Calculated properties

r2SCAN shifted to the HSE06 gap run on SrTmIO6 (P-31c) finished: refractive index n (λ → ∞) = 1.77, electronic dielectric constant = 3.13, real part of the complex refractive index at 589 nm = 1.79, long-wavelength Δn = 0.064, 589 nm birefringence = 0.068, Abbe number Vd = 47
r2SCAN+rVV10 run on PbB2Cl8 (C2/c, No. 15) finished: first-neighbor distance r(B–Cl) = 1.79 Å, first-neighbor distance r(Pb–Cl) = 2.93 Å
HSE06 run on Sr2CoCuP2 (P-6m2, No. 187) finished: computed VBM–CBM gap = 0.08 eV
r2SCAN run on ZrIr (P21/m, No. 11) finished: EFG tensor eigenvalue Vzz for Zr = 4.74 ×10²¹ V/m², η of the EFG at Zr = 0.56, size of the Zr NMR quadrupolar coupling CQ = 20.2 MHz, highest-frequency Zr NQR line = 5.74 MHz
r2SCAN+rVV10 run on Sr4RhI3 (P2/c, No. 13) finished: average partial charge on strontium by Bader partitioning = 1.31 e, average partial charge on rhodium by Bader partitioning = -2.52 e, average partial charge on iodine by Bader partitioning = -0.91 e
r2SCAN+rVV10 run on SbAsF8 (P21/m, No. 11) finished: bandgap pressure coefficient αP = -154 meV/GPa, computed volumetric deformation potential of the energy gap = 2.69 eV, computed direct band gap deformation potential ∂Eg,dir/∂ln V = 2.12 eV, K = 17.4 GPa
r2SCAN run on SrCa2MgPd (P4/mmm, No. 123) finished: first-neighbor distance r(Mg–Pd) = 2.69 Å, first-neighbor distance r(Ca–Pd) = 2.80 Å, first-neighbor distance r(Sr–Ca) = 3.88 Å
r2SCAN run on LaMg3In4 (P4/mmm) finished: imaginary part of the interband dielectric function at 3 eV = 10, imaginary part of the interband dielectric function at 5 eV = 3.3